Calculated properties

[r²SCAN] GaCu3Dy4 (space group R-3m, No. 166): modulus of rigidity (G) = 35 GPa, Young's modulus (Y) = 91 GPa
[r²SCAN+rVV10] sulphotsumoite (Bi3Te2S): modulus of rigidity (G) = 19 GPa, Young's modulus (Y) = 47 GPa
[r²SCAN] GaBiTe2 (space group R3m, No. 160): modulus of rigidity (G) = 9 GPa, Young's modulus (Y) = 23 GPa
[r²SCAN] Mo2Cu3O9 (space group Pnma, No. 62): modulus of rigidity (G) = 29 GPa, Young's modulus (Y) = 75 GPa
[r²SCAN] Mo5Li12O17 (space group P-1, No. 2): modulus of rigidity (G) = 74 GPa, Young's modulus (Y) = 180 GPa
[r²SCAN+rVV10] β-Ca2SiO4 (space group P21/c): modulus of rigidity (G) = 59 GPa, Young's modulus (Y) = 151 GPa; vs expt.: Ca2SiO4 (phase not stated): Young's modulus = 140 GPa
[r²SCAN] Co2PrAs2 (space group I4/mmm, No. 139): modulus of rigidity (G) = 64 GPa, Young's modulus (Y) = 161 GPa
[r²SCAN] Ag16Zn8Si7O28(AsO4) (space group P1): modulus of rigidity (G) = 17 GPa, Young's modulus (Y) = 47 GPa
[r²SCAN] Pt6B (space group C2/c, No. 15): modulus of rigidity (G) = 17 GPa, Young's modulus (Y) = 49 GPa
[r²SCAN] Ru3Ta (space group P63/mmc, No. 194): modulus of rigidity (G) = 92 GPa, Young's modulus (Y) = 251 GPa
[r²SCAN] SnAg2Te3 (space group Cc, No. 9): modulus of rigidity (G) = 13 GPa, Young's modulus (Y) = 34 GPa
[r²SCAN] Ir2Zr3Ho (space group Fd-3m, No. 227): modulus of rigidity (G) = 31 GPa, Young's modulus (Y) = 86 GPa
[r²SCAN] In31TiP32 (space group P-43m, No. 215): modulus of rigidity (G) = 33 GPa, Young's modulus (Y) = 85 GPa
[r²SCAN] Al2InNi5 (space group I4/mmm, No. 139): modulus of rigidity (G) = 63 GPa, Young's modulus (Y) = 168 GPa
[r²SCAN] GaRh4Sc3 (space group R-3m, No. 166): modulus of rigidity (G) = 70 GPa, Young's modulus (Y) = 183 GPa
[r²SCAN] Ni21B6Sb2 (space group Fm-3m, No. 225): modulus of rigidity (G) = 80 GPa, Young's modulus (Y) = 214 GPa